Calculated properties

We ran DFT-PBE on a (0001) thin film of Al (aluminium) (about 7 Å thick, with Ag for the outermost Al) (remark: doubtful) and found that its mean density of states in a window of roughly ±0.2 eV centred on EF is 0.500 states/eV per atom.

When a (110)-oriented monoclinic Ni4CoFe5 surface (space group P2/m) (4.3 Å film) is calculated with DFT-PBEsol, the mean density of states in a window of roughly ±0.2 eV centred on EF is 1.087 states/eV per atom, the spin polarization near the Fermi level is -68.42 % and the highest spin magnetic moment among all atomic sites is 2.840 Bohr magnetons.

We ran DFT (LDA) on an isolated sheet of monoclinic VZrSe2Te2 (space group Pm) (1 layer) and found that its mean density of states in a window of roughly ±0.2 eV centred on EF is 0.596 states/eV per atom, its spin polarization near the Fermi level is 67.41 % and its highest spin magnetic moment among all atomic sites is 1.629 Bohr magnetons.

We ran DFT (LDA) on the (100) surface of TiNiGe2 (space group Pmn21) (5.8 Å film) and found that its mean density of states in a window of roughly ±0.2 eV centred on EF is 0.794 states/eV per atom.

When a (111)-oriented L12 Cu3Au surface (6.5 Å film) is calculated with MS2 (remark: doubtful: the k-mesh, or the interpolation on it, may be too coarse), the mean density of states in a window of roughly ±0.2 eV centred on EF is 0.492 states/eV per atom.

We ran DFT-r2SCAN on a (111) film of MnPt3 (about 9 Å thick) and found that its mean density of states in a window of roughly ±0.2 eV centred on EF is 0.833 states/eV per atom, its spin polarization near the Fermi level is -8.90 % and its highest spin magnetic moment among all atomic sites is 4.172 Bohr magnetons.

We ran DFT-PBE on the (110) surface of ScNbSi4 (space group F222) (4.2 Å film) and found that its mean density of states in a window of roughly ±0.2 eV centred on EF is 0.617 states/eV per atom.

We ran DFT-PBEsol on a (010)-oriented orthorhombic Mo2W2Nb surface (space group Fmm2) (9.0 Å film) and found that its mean density of states in a window of roughly ±0.2 eV centred on EF is 0.830 states/eV per atom.

We ran r2SCAN+D3(BJ)-ATM on monoclinic ordered HfTe1.5S1.5 (space group Pm) and found that its mean density of states in a window of roughly ±0.2 eV centred on EF is 0.153 states/eV per atom.

When a (100)-oriented C54 titanium digermanide surface (4.9 Å film) is calculated with r2SCAN+D3(BJ)-ATM, the mean density of states in a window of roughly ±0.2 eV centred on EF is 0.497 states/eV per atom.

When a (001)-oriented monoclinic Ni3Mg4 surface (space group C2/m) (10.7 Å film) is calculated with DFT-r2SCAN, the mean density of states in a window of roughly ±0.2 eV centred on EF is 0.665 states/eV per atom.

We ran DFT-PBEsol on a (100)-oriented orthorhombic SnAg3 surface (9.6 Å film) and found that its mean density of states in a window of roughly ±0.2 eV centred on EF is 0.241 states/eV per atom.

When a (100)-oriented tetragonal Ga2Nb3 surface (space group P4/mbm) (3.5 Å film) is calculated with DFT-PBE, the mean density of states in a window of roughly ±0.2 eV centred on EF is 1.012 states/eV per atom.

We ran WC on a (100) thin film of In4CuAg (about 10 Å thick, with Pd for the outermost In) (remark: doubtful) and found that its mean density of states in a window of roughly ±0.2 eV centred on EF is 0.284 states/eV per atom.

When a (110)-oriented tetragonal Sc4YN5 surface (space group I4/mmm) (9.1 Å film) is calculated with PW91, the mean density of states in a window of roughly ±0.2 eV centred on EF is 0.016 states/eV per atom.

We ran DFT-PBEsol on rock-salt InP (space group Fm-3m) and found that its mean density of states in a window of roughly ±0.2 eV centred on EF is 0.555 states/eV per atom and its ⟨vF⟩ is 7.270 10⁵ m/s.

When the (0001) surface of Fe2O3 (space group R-3c) (4.4 Å film) is calculated with DFT-PBEsol (remark: doubtful), the mean density of states in a window of roughly ±0.2 eV centred on EF is 0.787 states/eV per atom, the spin polarization near the Fermi level is 29.27 % and the highest spin magnetic moment among all atomic sites is 2.781 Bohr magnetons.

We ran DFT-PBEsol on a (110) thin film of AgSc (about 10 Å thick) and found that its mean density of states in a window of roughly ±0.2 eV centred on EF is 1.088 states/eV per atom.

We ran DFT-r2SCAN on trigonal GeSiCSn (space group P3m1) and found that its mean density of states in a window of roughly ±0.2 eV centred on EF is 0.040 states/eV per atom.

We ran DFT (LDA) on a (111)-oriented fluorite-type cobalt disilicide surface (9.2 Å film) and found that its mean density of states in a window of roughly ±0.2 eV centred on EF is 0.685 states/eV per atom.

When a (010)-oriented monoclinic Zr4CN3 surface (space group C2/m) (6.4 Å film) is calculated with DFT-r2SCAN, the mean density of states in a window of roughly ±0.2 eV centred on EF is 0.597 states/eV per atom.

We ran RPBE on trigonal Sn2CuPt (space group P-3m1) and found that its mean density of states in a window of roughly ±0.2 eV centred on EF is 0.336 states/eV per atom and its ⟨vF⟩ is 9.969 10⁵ m/s.

We ran rev-vdW-DF2 on a (100) film of InSb (about 12 Å thick, with As for the outermost Sb) and found that its mean density of states in a window of roughly ±0.2 eV centred on EF is 0.428 states/eV per atom.

We ran SCAN on a (001)-oriented orthorhombic MoTa2 surface (space group Fmmm) (13.6 Å film) and found that its mean density of states in a window of roughly ±0.2 eV centred on EF is 0.927 states/eV per atom.